Calculated properties

According to r2SCAN+rVV10, sodium barium uranium sulfide (NaBa3US6) (space group R-3c, no. 167) has a maximum sphere-projected spin moment of 1.17 Bohr magnetons, a mean spin splitting ⟨ΔE_s⟩ of the filled bands (topmost 1 eV) of 0.009 eV, a mean spin-splitting energy over the first 1 eV of the unoccupied bands of 0.009 eV and a total energy of the lowest non-AM ordering minus that of the lowest AM ordering of -0.4 meV per magnetic atom.
At the r2SCAN+U level, double perovskite Y2CoRuO6 shows a maximum sphere-projected spin moment of 2.57 Bohr magnetons, a mean spin splitting ⟨ΔE_s⟩ of the filled bands (topmost 1 eV) of 0.032 eV, a mean spin-splitting energy over the first 1 eV of the unoccupied bands of 0.025 eV and a total energy of the lowest non-AM ordering minus that of the lowest AM ordering of 0.4 meV per magnetic atom. Measurements on it find an ordered moment of 1.71 μB (for Co).
According to r2SCAN meta-GGA, the Mn-Pd-Ag compound MnPd2Ag (space group P4/mmm, no. 123) has a maximum sphere-projected spin moment of 4.10 Bohr magnetons.
At the r2SCAN meta-GGA level, the Mg-Ti-Co compound MgTiCo2 (space group P4/mmm, no. 123) shows a maximum sphere-projected spin moment of 1.14 Bohr magnetons.